DFT results

r2SCAN run on NaNO3 (P-1) finished: shear modulus = 5.8 GPa, Young's modulus = 16 GPa; vs expt.: NaNO3 (nitratine, R-3c): shear modulus = 12 GPa (single crystal, 298 K, isotropic average)
r2SCAN run on BeB2C2 (Cc) finished: density = 2.31 g/cm³, cohesive energy = 6.42 eV/atom
r2SCAN+U with independent particles and r2SCAN+U's gap, where absorption reaches 1 per μm run on KCoO2 (I-42d), gap: own, wavelength: 589, thickness: 500 finished: photon energy at which absorption reaches 1 per μm = 1.33 eV
r2SCAN+U run on NiCo2O4 (nickel cobalt oxide) (P21/m) finished: volume = 10.3 Å³ per atom